Computed values

## K2SnBrI3 (Immm)
DFT (LDA) results
volume: 41.9 Å³/atom

## stannite-type copper zinc tin selenide
DFT-PBEsol results
bulk modulus: 66 GPa